First-principles data

r²SCAN predicts that Sr₂TiSnO₆ [P4/mmm] has a calculated smallest valence-to-conduction band gap at the same k-point of 3.423 eV.
PBE predicts that PbTiCSe [P3m1] (remark: doubtful: it includes the strain energy of another functional's geometry) has a formation enthalpy of 0.04 eV/atom.